Calculated properties

Li₂IrPt (space group Imm2), wavelength: 633, thickness: 10
functional: DFT (r2SCAN)
least plasma energy over polarisations: 0.82 eV
reflectance at 633 nm: 57 %
plasmonic quality −ε1/ε2 at 633 nm: 0.33
lightness L*: 80
redness a*: 0.00
yellowness b*: -1

BeSiP₂ (space group P4̄m2)
functional: DFT (r2SCAN)
formation energy: -0.45 eV/atom